We ran r2SCAN meta-GGA on Ga2AlNAs2 in Pm and found that its N-site bond length averaged over the 4 nearest neighbours is 2.056 Å.

We ran DFT (PBEsol) on Al<sub>6</sub>N<sub>5</sub>As in Pm and found that its N-site bond length averaged over the 4 nearest neighbours is 1.936 Å.